First-principles data

With GGA-PBE, we obtain for a (100)-oriented surface of Pt₃Au₂Cu (C2/m, #12) (8.6 Å slab) (remark: doubtful) a density of states within about 0.2 eV of the Fermi level of 0.708 states/eV per atom.
Calculations on the (010) surface of chalcostibite CuSbS2 (Pnma) (3.8 Å film) with GGA-PBE yield an electron affinity of 4.14 eV. Experimentally, CuSbS2 (Pnma) has an electron affinity of 3.43 eV (XPS).
Calculations on WMoS₂Se₂ (Pm, #6) with GLLB-SC yield a hole mass (harmonic mean over directions) of 0.873 m_e.
With PET-OMAD-S (machine-learned potential), we obtain for Ti₃MoN₂ (Imm2, #44) a shear modulus (Hill average) of 96.67 GPa, a Young's modulus (Hill average) of 248.4 GPa, a Poisson's ratio (Hill average) of 0.285, a longitudinal speed of sound in a polycrystal of 7.239 km/s, a transverse speed of sound in a polycrystal of 3.971 km/s and an elastic Debye temperature of 574.4 K.
With GGA-PBEsol, we obtain for a thin film exposing the (110) face of IrAl (~11 Å thick, outermost Al replaced by Pt) a calculated band gap of 0.00 eV.
Calculations on a (11-20)-oriented surface of norsethite BaMgC₂O₆ (R-3m, #166) (7.5 Å slab) with HSE06@PBE yield an electron affinity of 2.09 eV.
Calculations on the In(Si) defect (site 2 of 3) in ordered Ge₀.₂₅Si₀.₇₅C (P3m1, #156) (8.33% In doping) with GGA-PBEsol yield a lattice constant a of 3.140 Å, a lattice constant c of 10.35 Å, a mean distance from the doped site to its 4 nearest neighbours of 2.123 Å and a change in volume per atom of 3.042 %.
Calculations on a sheet of AlInGa4Se6 with GGA-PBE yield a formation energy of -0.61 eV per atom.